{"compound": "Zr-In-Pb compound Zr5InPb3", "space_group": "P6_3/mcm, no. 193", "system": "point defect Cd_In, on 1 of 4 sublattice sites", "method": "DFT (r2SCAN)", "lattice parameter along the a axis [Å]": 8.892, "c lattice constant [Å]": 6.018, "mean dopant-site bond length (CN = 8) [Å]": 2.932, "change in average atomic volume [%]": -0.223}
{"compound": "Co-Pt-Ni compound Co3PtNi3", "space_group": "P6_3/m, no. 176", "method": "DFT (r2SCAN)", "lattice parameter along the a axis [Å]": 6.704, "c lattice constant [Å]": 4.111, "D_calc [g/cm³]": 11.37, "⟨dNN⟩ [Å]": 2.474, "minimum nearest-neighbour distance [Å]": 2.455}